the reaction acac* + HCOOH* → Hacac* + HCOO* on Ru(10-15), Hacac: acetylacetone (enol), acac: acetylacetonate; rev-vdW-DF2 (remark: not checked against measurements); reaction energy (each species adsorbed separately) -0.64 eV
Langmuir–Hinshelwood step EtCp_ad + O_ad → cyclo[C(CH2CH2)CHCHCHCH]_ad + OH_ad on Mo(110); rev-vdW-DF2 (remark: not checked against measurements); reaction energy (each species adsorbed separately) 0.55 eV